orthorhombic Ba-Au-In compound BaAu$_3$In$_3$ (space group Pmmn) was studied in r2SCAN+rVV10, where its bulk modulus equals 75 GPa.